compound & space group & case & functional & remark & result & experiment \\
\hline
Au2Cu3InSn6 & P-3m1 & neutral Cu vacancy (next to 2 Au and 6 Sn), 36-atom cell & r2SCAN+SOC & - & density of states within about 0.4 eV of the Fermi level 0.377 states/eV per atom & - \\
Ag4Al2CoMnS8 & C2 & - & r2SCAN & - & density of states within about 0.4 eV of the Fermi level 0.430 states/eV per atom; spin polarisation near the Fermi level 44.91 %; largest spin moment on one atom 4.026 μB; energy of mixing from Ag2MnAlS4 and Ag2CoAlS4 in the I-4 structure 1.629 meV/atom & - \\
Mg3Pd4Sb & R-3m & neutral Mg vacancy (8-fold site), 32-atom cell & HSE06 & - & density of states within about 0.4 eV of the Fermi level 0.236 states/eV per atom & - \\
Cr2CoB2 & P4/mbm & - & HISS & doubtful: the cells may be in different spin or electronic states, so their differences needn't come from the stated change & density of states within about 0.4 eV of the Fermi level 0.250 states/eV per atom; spin polarisation near the Fermi level 19.78 %; largest spin moment on one atom 2.207 μB & - \\
B6Ni12Sr & R-3m & - & BEEF-vdW & - & density of states within about 0.4 eV of the Fermi level 0.522 states/eV per atom & - \\
Co3Ga2Ge2 & Immm & Rh_Co (8-fold site), Rh doping level: 16.7% & N12 & - & density of states within about 0.4 eV of the Fermi level 0.552 states/eV per atom; spin polarisation near the Fermi level -0.54 %; net spin moment of the cell 1.352 μB; largest spin moment on one atom 0.366 μB & - \\
In3PtTi12 & P4/mmm & - & HSE06 & - & density of states within about 0.4 eV of the Fermi level 0.914 states/eV per atom & - \\
PdSc6Si2 & P31m & Pd_Sc^{0} (4-fold site), cell size N_atoms = 27 & N12 & - & density of states within about 0.4 eV of the Fermi level 1.164 states/eV per atom & - \\
PtSbTe & P213 & - & PBEsol & - & density of states within about 0.4 eV of the Fermi level 0.464 states/eV per atom & - \\
CuF3Tl & I4/mcm & - & r2SCAN & - & density of states within about 0.4 eV of the Fermi level 0.269 states/eV per atom & - \\
Mo2Si4V9Zr & P1 & large pair separation & HSE12 & - & density of states within about 0.4 eV of the Fermi level 0.622 states/eV per atom & - \\
FeGe2 & I4/mcm & - & HSE12s & - & density of states within about 0.4 eV of the Fermi level 0.255 states/eV per atom; spin polarisation near the Fermi level 19.79 %; largest spin moment on one atom 2.894 μB & ordered moment = 1 μB (for Fe, 4.2 K, approximate) \\
Sc3CoAl3Sn2 & P31m & - & r2SCAN+rVV10 & - & density of states within about 0.4 eV of the Fermi level 0.410 states/eV per atom & - \\
Al5W & P6322 & Cr_W, site fraction 1/6 & AM05 & - & density of states within about 0.4 eV of the Fermi level 0.206 states/eV per atom & - \\
Mg4Pd2Sn5 & P2/m & - & SCAN+rVV10 & - & density of states within about 0.4 eV of the Fermi level 0.366 states/eV per atom & - \\
CrNNb & P4/nmm & B_i^{0}, cell size N_atoms = 24 & r2SCAN & - & density of states within about 0.4 eV of the Fermi level 0.368 states/eV per atom & - \\
beta-AuTi3 & Pm-3n & - & HSE06 & - & density of states within about 0.4 eV of the Fermi level 0.661 states/eV per atom & - \\
MoS8Ti2W & Imm2 & V_S^{0} (site 1 of 4), cell size N_atoms = 24 & HSE06+D3(BJ) & doubtful: the average over energy may be far from the value at the Fermi level itself, and can even change the other way & density of states within about 0.4 eV of the Fermi level 0.208 states/eV per atom & - \\
AuPd3Te8 & C2/m & Au_Pd^{0} (site 2 of 2), cell size N_atoms = 36 & PBEsol & - & density of states within about 0.4 eV of the Fermi level 0.507 states/eV per atom & - \\
CLaMo2Si2 & P4/mmm & N_C, N doping level: 25% & r2SCAN+SOC & - & density of states within about 0.4 eV of the Fermi level 0.479 states/eV per atom & - \\
Fe5Ag2Pt2Ni & Pmm2 & - & GAM & - & density of states within about 0.4 eV of the Fermi level 0.739 states/eV per atom; spin polarisation near the Fermi level -63.78 %; largest spin moment on one atom 3.059 μB & - \\
Al7Ba2Ge & P-4m2 & V_Al^{0} (site 4 of 5), cell size N_atoms = 40 & PBEsol & - & density of states within about 0.4 eV of the Fermi level 0.321 states/eV per atom & - \\
Nb6STe & Pm-3 & - & M06-SX & - & density of states within about 0.4 eV of the Fermi level 0.392 states/eV per atom & - \\
BiPTi2 & P63/mmc & - & LDA & - & density of states within about 0.4 eV of the Fermi level 0.567 states/eV per atom & - \\
Cu3RhZr4 & R-3m & - & HSEsol & - & density of states within about 0.4 eV of the Fermi level 0.638 states/eV per atom & - \\
BiPdPt8Sc2 & I4/mmm & intermediate pair & HISS & - & density of states within about 0.4 eV of the Fermi level 0.380 states/eV per atom & - \\
MgO8V4 & Pm & Vac_O^{0} (site 5 of 8), cell size N_atoms = 26 & r2SCAN & - & density of states within about 0.4 eV of the Fermi level 0.347 states/eV per atom; net spin moment of the cell 12 μB; largest spin moment on one atom 1.515 μB & - \\
Co2Ni8Pt & C2/m & - & PBEsol & - & density of states within about 0.4 eV of the Fermi level 1.294 states/eV per atom; spin polarisation near the Fermi level -59.94 %; shear modulus (Hill average) 110.6 GPa; Young's modulus (Hill average) 287.1 GPa; largest spin moment on one atom 1.778 μB; Poisson's ratio (Hill average) 0.298 & - \\
Cu2Ga9Sc3 & Immm & - & HSE06 & - & density of states within about 0.4 eV of the Fermi level 0.286 states/eV per atom & - \\
CaLaRh2 & P4/mmm & V_Ca^{0}, cell size N_atoms = 32 & r2SCAN+SOC & - & density of states within about 0.4 eV of the Fermi level 0.463 states/eV per atom & - \\
Rb2NbCl6 & Fm-3m & - & r2SCAN+D3(BJ) & - & density of states within about 0.4 eV of the Fermi level 0.787 states/eV per atom & - \\
W3Rh5 & Amm2 & Nb substituting for W (site 1 of 3), 1 in 12 & PBEsol & - & density of states within about 0.4 eV of the Fermi level 0.752 states/eV per atom & - \\